When Zr2NiSi [P21/m] is calculated with r2SCAN meta-GGA, the bulk modulus is 143 GPa.

When Li(C2H3N)(BF4) [P21/c] is calculated with r2SCAN meta-GGA, the bulk modulus is 8 GPa.

We ran r2SCAN meta-GGA on Co2Ni2Cu [P-3m1] and found that its bulk modulus is 207 GPa.

We ran r2SCAN+rVV10 on TlCuTiS3 [Cmcm, orthorhombic] and found that its bulk modulus is 53 GPa.